| compound | case | method | remark | diffusion barrier of the Si_MoV_Mo pair along [-111] [eV] | diffusion barrier of the Si_MoV_Mo pair along [1-12] [eV] | E_m(Si_i) along [1-12], interstitial or interstitialcy [eV] |
|---|---|---|---|---|---|---|
| Si diffusion along the Mo(110)/Ta-terminated WC-type TaN(0001) coincidence interface | 15:14 supercell match, relative rotation 0.4°, with the strain (1.4% and -0.7%) applied to TaN | DFT-PBEsol | the same calculation in r2SCAN missed its lab check; an idealized interface | 1.57 | 1.30 | 2.35 |